Calculated properties

Within GGA-PBEsol, tetragonal AlIn2BP4 in I-42m (remark: doubtful) is found to have a static εr of 13.5.
Within r²SCAN+D3(BJ), CdCN2 in R-3m is found to have a static εr of 10.7.
Within GAM, tetragonal MgSe in P4_2/mnm is found to have a static εr of 7.4.
Within r²SCAN+D3(BJ), monoclinic AlCsTe2 in C2/c is found to have a static εr of 7.6.
Within r²SCAN, elpasolite-type GaK2NaF6 in Fm-3m is found to have a static εr of 7.1.
Within GGA-PBEsol, orthorhombic BaSi6N8O in Imm2 (biaxially strained by -2.4% in the (001) plane) is found to have a static εr of 12.8.
orthorhombic Ca2Sr2RbCs3As4 in Fmm2 was studied in GGA-PBEsol (remark: doubtful), where its static εr equals 14.0.
monoclinic Mg2Be2Se3S in Cm was studied in GGA-PBEsol, where its static εr equals 8.1.
Rb2SrSnS4 in I-42m (on the lattice of K2SrSnS4) was studied in GGA-PBEsol, where its static εr equals 8.6.
Ca2OTe in P4/nmm was studied in GGA-PBEsol, where its static εr equals 14.5.
Within r²SCAN+D4, Sr2Ag2AsPO8 in Amm2 is found to have a static εr of 10.6.
rhombohedral HfZnO3 in R-3 was studied in GGA-PBEsol, where its static εr equals 20.9.
rhombohedral BiCd2ScO6 in R3 (same cell size and shape as ScZn2BiO6) was studied in r²SCAN+D3(BJ)-ATM, where its static εr equals 14.6.
tetragonal Sr4SbPBr2 in I-4m2 (2 GPa) was studied in r²SCAN, where its static εr equals 12.0.
Zn2PN3 in Cmc21 (+1% biaxial strain in the (010) plane) was studied in r²SCAN, where its static εr equals 10.7.
Within r²SCAN, orthorhombic ZnCdCa2Te2Se2 in Pmm2 is found to have a static εr of 8.7.
RbSiH2 in C2 (+2% biaxial strain in the (100) plane) was studied in r²SCAN+D3(BJ)-ATM, where its static εr equals 5.4.
RbAsS2 in Cc (-1% biaxial strain in the (010) plane) was studied in GGA-PBEsol, where its static εr equals 7.8.
Within r²SCAN, Li2BaSnTe2Se2 in Fmm2 is found to have a static εr of 11.0.
hexagonal BaBr2 in P-62m (uniaxial [1-100] strain of +3%) was studied in r²SCAN, where its static εr equals 11.9.
CsAcTeSe in R3m (+1% uniaxial strain along [11-20]) was studied in r²SCAN+D4, where its static εr equals 10.8.
BaZrP2O8 in P-3m1 was studied in r²SCAN+D3(BJ), where its static εr equals 12.2.
trigonal CaSrNI in P-3m1 (biaxially strained by -1% in the (0001) plane) was studied in GGA-PBEsol, where its static εr equals 15.2.
HfZrO4 in Pmn21 was studied in r²SCAN, where its static εr equals 27.1. When Hf0.5Zr0.5O2 (alloy) is measured, the static permittivity is 61 (10 nm film, 1 kHz, zero bias, oxygen-deficient (0.1 s ozone dose), mixed orthorhombic/tetragonal, small-signal capacitance).
Within r²SCAN+D3(BJ)-ATM, monoclinic Ca3P2O8 in C2/m is found to have a static εr of 24.4. When Ca3P2O8 (α, P21/c) is measured, the static permittivity is 9.1 (ceramic, microwave frequency, sintered 1500 C for 10 min).
Within r²SCAN, K2GaF5 in P4/mmm (on the lattice of K2AlF5) is found to have a static εr of 5.1.
Within GGA-PBEsol, coesite (SiO2) (biaxially strained by -1% in the (010) plane) is found to have a static εr of 5.4. When unstrained SiO2 (phase not stated) is measured, the static permittivity is 3.9.
Within r²SCAN+D3(BJ)-ATM, trigonal Ta2K3PO9 in P-3m1 is found to have a static εr of 56.5.
Within GGA-PBEsol, monoclinic GaK3P2O8 in C2/m is found to have a static εr of 9.5.
Within GGA-PBEsol, monoclinic Zn2HgTe3 in C2 (remark: doubtful) is found to have a static εr of 24.0.
MgB2GeO6 in R-3 (+4.5% biaxial strain in the (11-20) plane, other dimensions held) was studied in GGA-PBEsol, where its static εr equals 11.2.
Within GGA-PBEsol, NaBSiS4 in I-4 is found to have a static εr of 7.4.